Simulation summary

RPBE + dilute-defect thermodynamics run on LuSi (lutetium silicide) [No. 63], Lu-rich by 0.2 at.% (remark: the same calculation in r2SCAN missed its lab check on diffusion in compounds) finished: effective diffusion activation energy, Lu vacancy mechanism, c direction, 300 °C, including vacancy formation and migration = 5.57 eV, effective diffusion activation energy, Si vacancy mechanism, c direction, 300 °C, including vacancy formation and migration = 1.01 eV, Q_eff ∥ c (300 °C, Lu antisite-vacancy pair, formation + migration) = 2.05 eV, effective diffusion activation energy parallel to c at 300 °C, divacancy mechanism, including formation and migration terms = 4.28 eV, Ea,eff for Lu_i-mediated diffusion along [001] at 300 °C (formation + migration) = 6.08 eV, Ea,eff for Si_i-mediated diffusion along [001] at 300 °C (formation + migration) = 5.70 eV